r2SCAN+rVV10 predicts that the (0001) surface of hexagonal InBi (indium bismuthide) (space group P6_3mc) (terminated by Bi over In and, on the other side, terminated by In over Bi) has a γ_avg of 0.60 J m-2 and a mean direction-averaged surface stress (tensile positive) of 0.3 N/m.